1. CsC2N3 (P-62m): DFT (r2SCAN) crystal density 3.35 g/cm^3, atomisation energy per atom 5.28 eV atom⁻¹
2. Co<sub>3</sub>(HPO<sub>4</sub>)(PO<sub>4</sub>)(OH)<sub>2</sub> (P1): r2SCAN+U crystal density 3.76 g/cm^3
3. CaGd<sub>2</sub>N<sub>2</sub> (P4/nmm): DFT (r2SCAN) crystal density 6.56 g/cm^3, formation energy with respect to competing phases 59 meV per atom, atomisation energy per atom 5.30 eV atom⁻¹, electronic density of states at the Fermi level N(E<sub>F</sub>) 0.20 per eV per atom
4. ZrCr<sub>2</sub>H<sub>2</sub> (I-4), no spin: DFT (PBE) crystal density 6.47 g/cm^3, atomisation energy per atom 3.90 eV atom⁻¹, electronic density of states at the Fermi level N(E<sub>F</sub>) 1.00 per eV per atom